K$_2$HfTeO$_6$ (Fm$\bar{3}$m) by DFT (r2SCAN) => distance to the next valence band 0.00 eV
ZnIn$_2$F$_4$ (P2$_1$/m) by r2SCAN+rVV10 => distance to the next valence band 1.97 eV
KAgMgBr4 (P21/m) by r2SCAN+rVV10 => distance to the next valence band 0.00 eV
Rb$_2$Cu$_2$ThS$_4$ (C2/m) by DFT (r2SCAN) => distance to the next valence band 0.21 eV
1T-PtS$_2$ by r2SCAN+rVV10 => distance to the next valence band 0.92 eV
Cs$_4$NdAc$_3$S$_8$ (R$\bar{3}$m) by r2SCAN+rVV10 => distance to the next valence band 0.00 eV
Ba3As4O (P21/c) by r2SCAN+rVV10 => distance to the next valence band 0.00 eV
KLiZn$_2$O$_3$ (P4$_2$/mnm) by DFT (r2SCAN) => distance to the next valence band 0.00 eV
Ag$_2$CdSiSe$_3$S (Cm) by r2SCAN+rVV10 => distance to the next valence band 0.40 eV
ordered ZnTe$_{0.5}$S$_{0.5}$ (Cm) by DFT (r2SCAN) => distance to the next valence band 0.30 eV
Cs2Be3S4 (Ibam) by DFT (r2SCAN) => distance to the next valence band 0.03 eV
CsAu(SeO$_4$)$_2$ (C2/m) by DFT (r2SCAN) => distance to the next valence band 0.41 eV
C$_5$H$_6$F$_6$O$_2$ (P1) by r2SCAN+rVV10 => distance to the next valence band 0.03 eV
Ca$_4$Al$_2$Si$_2$O$_{11}$ (C2) by DFT (r2SCAN) => distance to the next valence band 0.01 eV
Cu$_2$ZrTeSeS (C2/m) by DFT (r2SCAN) => distance to the next valence band 0.29 eV
Ga2Mo3O12 (Pbcn) by DFT (r2SCAN) => distance to the next valence band 0.00 eV
C$_4$H$_8$Cl$_3$GaO (P2$_1$/m) by r2SCAN+rVV10 => distance to the next valence band 0.00 eV
KBiTe$_2$ (R$\bar{3}$m) by r2SCAN+rVV10 => distance to the next valence band 0.07 eV
K$_2$SnSb$_2$Se$_6$ (P$\bar{3}$) by r2SCAN+rVV10 => distance to the next valence band 0.21 eV
CsBiSe2 (R-3m) by r2SCAN+rVV10 => distance to the next valence band 0.39 eV
NaAg$_2$InCl$_6$ (R3) by r2SCAN+rVV10 => distance to the next valence band 0.00 eV
Sn2Si2O7 (P-1) by DFT (r2SCAN) => distance to the next valence band 0.03 eV
BaLaMgTaO$_6$ (F$\bar{4}$3m) by DFT (r2SCAN) => distance to the next valence band 0.00 eV
Ca$_4$BiSbS (Cmcm) by r2SCAN+rVV10 => distance to the next valence band 0.16 eV